Computed values

Q: What does PBEsol ΔSCF on r²SCAN+rVV10 geometries give for a surface O atom (bonded to 2 Si, and to Mg of the adsorbate; 1.7 Å below the adsorbate-free surface's top heavy atom) beside the adsorbed product of the step O-Mg(C5H5)* + H2O → O-Mg(OH)* + CpH (earlier: MgCp2 binds at O-H and loses Cp as CpH) on α-cristobalite SiO2(101) with 4.9 Q³ silanols/nm² (areal coverage of 0.61 per square nanometer) (remark: its lab check passed, but had no case like this; the product may have lower forms)?
A: The binding energy E_b of the oxygen 1s level with respect to the vacuum level of the surface without adsorbates (calibrated to one measured line) is 538.75 eV and the O 1s relative binding energy (substrate line set to zero) is 0.81 eV.